DFT results

We ran hybrid DFT (HSE06) on the point defect Si_P in InP (net charge 0, electron spin 1/2, roughly Cs local symmetry) (remark: sensitive to the k-mesh) and found that its net spin on all the In atoms is 0.14 electrons, its net spin on all the P atoms is 0.58 electrons and its net spin on all the Si atoms is 0.28 electrons.